Q: What does r²SCAN+rVV10 give for HgPb4 [R-3m]?
A: The compression modulus is 46 GPa.

Task: estimate the HSE result for SrAl4O7 [C2/c].
Answer: calculated bandgap 5.55 eV
Measurements on SrAl4O7 (C2/c) find an optical gap of 5.11 eV (powder, doped with 15% Dy3+, combustion synthesis, UV absorption).

Task: estimate the r²SCAN result for the (10-11) rhombohedral Ba2Mg7 surface [R-3m, No. 166].
Answer: specific surface energy 0.59 J m-2

Q: What does r²SCAN give for the (100) surface of PdAlSn [F-43m]?
A: The WF is 4.38 eV.

Q: What does r²SCAN give for the (031) orthorhombic Al6Cu6Y surface [Immm, No. 71]?
A: The specific surface energy is 1.68 J m-2.

Q: What does r²SCAN, with faces that a learned potential relaxed and DFT didn't give for CoAs [Pnma]?
A: The formation energy of a 5 nm nanoparticle from MLIP-relaxed slabs (no DFT relaxation) is -0.046 eV/atom.

Q: What does r²SCAN give for orthorhombic CoO6Tb3 [Cmc21, No. 36]?
A: The mean atomic volume is 13.4 A^3/atom.

Task: estimate the r²SCAN+rVV10 result for orthorhombic InRh2Si [Pmmn, No. 59].
Answer: ρ 8.90 g cm⁻³, formation energy with respect to competing phases 24 meV per atom, atomisation energy per atom 5.45 eV/atom and density of states at the Fermi energy 0.29 per eV per atom

Task: estimate the HSE result for monoclinic CuF4Na2 [P21/c, No. 14].
Answer: calculated bandgap 4.99 eV

Task: estimate the r²SCAN result for trigonal BaO6TeZr [P-31c, No. 163].
Answer: E_f -2.53 eV/atom

Q: What does r²SCAN give for tetragonal B2Ir5NiSc2 [P4/mbm, No. 127]?
A: The net magnetic moment μ is 0.00 μB/atom.

Task: estimate the r²SCAN result for the (001) tetragonal Rh2Si2Th surface [I4/mmm, No. 139].
Answer: WF 2.62 eV